Simulation summary

the reaction Ni(tmeda)Cl2* → Ni(tmeda)Cl* + Cl* on Ni/Si-terminated NiSi(111) precovered with 5.2 Cl per nm², 1.54 nm² cell, tmeda: tetramethylethylenediamine
functional: rev-vdW-DF2
remark: this method missed its lab check on clean surfaces' barriers; the layer rearranges into a higher form than its reference, and a lower one may exist; the search may have missed a lower arrangement of the layer
forward barrier E_a,fwd, referenced to the adsorbed reactant: 0.05 eV

amorphous InGaO_x (In/Ga = 1/2), Ga atom (bonded to 4 O at 1.83 to 1.89 Å), melt-quench model no. 5, without defects
functional: HSE06 on r²SCAN geometries
remark: such values missed their lab check; a learned potential made the glass; the sign means little, as η is near 1
nuclear quadrupole coupling constant C_Q of ⁷¹Ga: -18.7 MHz

otherwise clean GaN(101̄0) with one Si atom in the nearest like top site that isn't bonded to the site, reaction NH3(g) + CH3* → NH2* + CH4(g) (exchange with a surface group; the molecule's H atom bonds to the surface group's C atom, and the rest of the molecule stays on the surface) at a surface Ga atom, H on an adjacent N, 1.32 nm² surface cell
functional: transition-state theory on HSE06-D3(BJ)//r²SCAN+rVV10
remark: not checked against measurements; a barrierless path may exist; its electronic state is in doubt
log10(rate/s⁻¹) per free site from the gas at 1 Torr, 1100 °C: 4.6
common logarithm of the rate constant in s⁻¹ for the adsorbed reactant to cross the barrier at 700 °C: 7.9
common logarithm of the rate constant in s⁻¹ for the adsorbed reactant to cross the barrier at 900 °C: 8.8
common logarithm of the rate constant in s⁻¹ for the adsorbed reactant to cross the barrier at 1100 °C: 9.5

amorphous mixed oxide of indium, gallium and zinc in the atomic proportions 1:3:2, Ga atom (bonded to 4 O; 2.78 Å from the defect) at an O vacancy (charge +2; the missing O was bonded to 2 In and 1 Ga; nearest metals In at 2.2 Å, Ga at 2.8 Å, In at 3.0 Å, Zn at 3.2 Å and Ga at 3.3 Å)
functional: LAK on r²SCAN geometries
remark: such values missed their lab check; a learned potential made the glass
nuclear quadrupole coupling constant C_Q of ⁷¹Ga: 26.1 MHz

amorphous InZnO_x (In/Zn = 1/5), O atom (of a hydroxyl; neighbours Zn at 1.97 Å (which has 4 O), Zn at 2.01 Å (4 O), Zn at 2.06 Å (4 O); H at 1.006 Å; 1.01 Å from the defect) at interstitial H (charge +1; as a hydroxyl; nearest metals Zn at 2.2 Å, Zn at 2.3 Å, Zn at 2.4 Å, Zn at 2.5 Å and Zn at 2.6 Å), broadening width 1 eV, energies corrected to reproduce the experimental peak in ZnO
functional: LAK with a full core hole on r²SCAN geometries
remark: such values missed their lab check; a learned potential made the glass
photon energy at which the O K-edge absorption cross section first reaches 0.25 Mb: 534.00 eV
O K-edge XAS centroid (528–548 eV): 539.53 eV
X-ray energy at which the O K-edge absorption has its only peak: 538.8 eV

ordered Hf₀.₅Zr₀.₅O₂ (#7), W_{Hf}–Hᵢ, net magnetization 1 μB (q = +2), 2 μB (q = +1), metastable geometry for q = +1
functional: r2SCAN
remark: the pair isn't bound at some charges; from an extrapolated curve; such barriers missed their lab check, and real ones can be far lower
electron capture barrier E_b (classical, CCD, initial charge state q = +2): 0.34 eV

β-Ga₂O₃(010) hydroxylated to 5.8 terminal OH and 5.8 bridging OH per nm², etch step *Ga + *OH + HI(g) → *Ga-I + H2O(g) (HI turning OH into H2O), in-plane cell area of 1.37 nm²
functional: rev-vdW-DF2//r²SCAN+rVV10
remark: not checked against measurements; a better way to the gas may need less
energy required to desorb the volatile reaction product: 1.22 eV

reaction Ru(tmm)(CO)3(g) + 6 AlH3(N(CH3)3)(g) → RuAl6(s) + 6 N(CH3)3(g) + 4/3 CH3CHCH2(g) + 3 CO(g) + 8 H2(g), tmm: trimethylenemethane
functional: CCSD(T) with measured sublimation enthalpies and rev-vdW-DF2's formation energy of the solid
ΔH(298 K) of reaction: -0.65 eV

(101)-oriented alpha-cristobalite SiO₂ with a silanol number of 4.9 OH/nm2 (all single silanols), reaction O-BCl2* + N2H4 → O-BCl(NHNH2)* + HCl (co-reactant's ligand exchange; following O-H* + BCl3 → O-BCl2* + HCl; the grafted B is bonded to one O of the surface), simulation cell of area 1.63 nm²
functional: r²SCAN+rVV10
new B-N bond length in the product: 1.39 Å

sapphire (aluminium oxide), Bi atom occupying an Al lattice site, charge -1, spin 1/2, about C3 symmetry, nucleus: Al with 6 O at 1.91 to 1.93 Å, 3.12 Å from the atom with the most spin
functional: DD-PBE0 on HSE06 geometries
remark: the isotropic part lacks core polarization
²⁷Al isotropic hyperfine coupling constant: -5.29 MHz
²⁷Al anisotropic hyperfine constant b (A∥ = a + 2b): 0.48 MHz

Al3Sc (Pm-3m), Ta on Sc's site at the antiphase boundary on (111), with a shift of 1/2[1-10], relative to its site in the bulk
functional: RPBE on rescaled r²SCAN geometries (VASP)
remark: not checked against measurements; the reference site may not be converged
site energy at 1.2 Å from the fault center with 11 Al and 1 Sc neighbors: -0.443 eV
E_seg (3.5 Å from the fault midplane, coordinated by 12 Al): -0.083 eV

amorphous Ga-Zn oxide (Ga:Zn = 1:2), Ga atom (bonded to 4 O; 2.92 Å from the defect) at interstitial H (charge -1; as H on metal; nearest metals Zn at 1.6 Å, Zn at 1.7 Å, Zn at 2.3 Å, Zn at 2.5 Å and Ga at 2.9 Å)
functional: r2SCAN
remark: not checked against measurements; a learned potential made the glass; usually not the lowest form at this charge; without the cell's charged background, about 0.2 eV higher per unit of positive charge; with the core hole its sign may differ
Ga 1s binding energy shift in the initial-state approximation, relative to the Ga mean in the pristine film: -0.48 eV
defect-induced initial-state shift in the Ga 1s binding energy of the same atom: -0.15 eV